First-principles data

compound	space group	method	result
ordered Na0.5Li0.5O2	P2/m, No. 10	GGA-PBEsol	a-axis length 3.998 Å; lattice parameter b 3.309 Å; c-axis lattice parameter 4.888 Å; D_calc 2.412 g/cm3; ⟨d_NN⟩ 1.616 Å; β (conventional cell) 90.55 °
Ga3SbAs2	I-4m2, No. 119	CHGNet 0.3.0 (machine-learned potential)	atomic volume 26 Å3/atom